Computed values

ferroelectric LiTaO3 [R3c], Zn substituting for Ta, 1 in 8 by r2SCAN+rVV10 -> calculated widest gap near the Fermi level 2.708 eV, calculated gap between filled and empty levels 0.451 eV [measured: undoped LiTaO3 (R3c): band gap 4.7 eV]
BaTa2Se5S [Cm] by HSE06 -> mean electron effective mass 0.81 electron masses
MgLa₂Sn₈ [P4/mmm] by r²SCAN -> density of states within about 0.4 eV of the Fermi level 0.512 states/eV per atom
Zn₂Ga₂N₂SO [Pm] by HSEsol -> calculated band gap 1.43 eV
MgInBi [F-43m] by SG4 -> lowest optical phonon at the zone centre (negative if imaginary) 67.76 cm⁻¹
W₂P₃ [C2/m], P-site S (S_P) (site 1 of 3), 1 in 18 by rev-vdW-DF2 -> density of states within about 0.4 eV of the Fermi level 0.362 states/eV per atom
Ta3TeI7 [P63mc], sheet, 1 layer by r2SCAN+D3(BJ)+SOC -> cleavage energy 0.30 J/m²
A15 V₃Au, vanadium-site Cd (Cd_V), 1 in 24 by HSE06 -> density of states within about 0.4 eV of the Fermi level 0.771 states/eV per atom
CoNi₂Al₂, (10-11)-cut slab, about 9 Å thick (on the ordered crystal's own axes), with Si for the outermost Al by HSE12s (remark: doubtful) -> work function 4.36 eV
SnTi₃O₇ [P2₁/m], Sn-site Bi (Bi_Sn), 1 in 4 by LDA (remark: doubtful: it includes the strain energy of another functional's geometry) -> substitution energy 0.96 eV
ordered Zr₃In₀.₇₅Ga₀.₂₅ [P4/mmm], neutral vacant In site (Vac_In) (site 2 of 2), 32-atom cell by r²SCAN -> mean outward shift of the defect site's first shell of neighbours -0.017 Å, largest shift of a host atom 0.061 Å
KCdBiCl₆ [P312], (11-20)-oriented surface, 13.8 Å film by r²SCAN -> calculated band gap 3.96 eV
HgZn₃SeTe₃ [R3m] by PBEsol -> elastic constant C33 93.15 GPa, elastic constant C44 18.20 GPa, Poisson's ratio (Hill average) 0.319
La₅Ga₂Sn [I4/mcm], neutral Ga on the La site (Ga_La) (6-fold site), 32-atom cell, from the pure elements by r²SCAN -> formation energy 0.08 eV
calcium peroxide [Pna2₁], (100)-oriented surface, 3.5 Å film by r²SCAN -> ionization potential 5.55 eV
SrMg₆Al₂ [P4/mmm] by r²SCAN -> volume 24.2 Å³ per atom